| crystal | system | method | remark | minimum Ta–Ta bond length [Å] | longest Ta–Ta bond length [Å] | d(Ta–O_ads) [Å] |
|---|---|---|---|---|---|---|
| bare Ta(110) surface | surface Ta atom (bonded to 10 Ta, and to O of the adsorbate; level with the adsorbate-free surface's top heavy atom; one of 2 alike) beside intact adsorbed acetic acid, adsorbed at an areal density of 0.81/nm² | r2SCAN+rVV10 | at best metastable, as a reacted form is lower | 2.77 | 3.33 | 2.13 |